First-principles data

## RuPtNi2Si8 (P-1), Li substituting for Ni, 1 in 6
r2SCAN results
near-Fermi-level density of states (DOS, window half-width ≈ 0.4 eV): 0.251 states/eV per atom

## trigonal Co₂Al₂Si (P3̄m1, No. 164), lead replacing aluminum (Pb_Al), 1 out of 12
r2SCAN+rVV10 results
near-Fermi-level density of states (DOS, window half-width ≈ 0.4 eV): 0.553 states/eV per atom

## hexagonal NbMo₃Se₈ (P6̄m2, No. 187), phosphorus replacing selenium (P_Se) (site 2 of 4), 1 out of 24
GFN1-xTB (tight binding) results
remark: doubtful: it relaxed to a cell whose proportions differ from the given one's by over 8%
near-Fermi-level density of states (DOS, window half-width ≈ 0.4 eV): 0.491 states/eV per atom

## tetragonal BaAg₃In₄ (P4/mmm, No. 123), neutral silver vacancy (V_Ag) (5-fold site), cell size N_atoms = 32
HSE06 results
near-Fermi-level density of states (DOS, window half-width ≈ 0.4 eV): 0.377 states/eV per atom